- orthorhombic IrZn<sub>2</sub>Sb [Pnma]: r²SCAN+rVV10 net magnetization 0.0 μ_B/atom